1. ZrHfMn in Imma, no. 74: SevenNet-0 (machine-learned potential) Hill shear modulus 22.97 GPa, VRH Young's modulus 65.45 GPa
2. ordered Zr0.5Hf0.5O2 in P2/c, no. 13, keeping the ZrTiO4 lattice: PBE lowest zone-center optical phonon frequency (negative if imaginary) -89.26 cm^-1
3. GeSiS2Se2 in C2, +0.5% uniaxial strain along [001]: PBEsol calculated E_g 1.39 eV
4. NiBi2 in P31m, no. 157: MACE-MPA-0 (machine-learned potential) bulk elastic modulus 44 GPa
5. LiRu3S6 in P-3m1, no. 164: LDA total magnetic moment per atom 0.00 μB per atom
6. 4H-GeC in P63mc, started as P63mc: GFN1-xTB (tight binding) calculated minimum direct energy gap 3.014 eV
7. MgSn2O3 in P21/m, no. 11: PBEsol theoretical density 4.853 g/cm3, average nearest-neighbor distance ⟨d_NN⟩ 2.086 Å, lattice parameter along the a axis 5.974 Å, b 3.944 Å, c-axis lattice parameter 9.049 Å, β angle of the conventional unit cell 96.20 degrees
8. WN in P63mc: PBE DOS within ~0.2 eV of E_F 0.703 states/eV per atom, mean Fermi velocity ⟨v_F⟩ 3.850 10⁵ m/s, Hill shear modulus 70.63 GPa, VRH Young's modulus 196.5 GPa, C11 352.3 GPa, C12 242.0 GPa [lab value: WN (phase not stated): Young's modulus 390 GPa (single crystal)]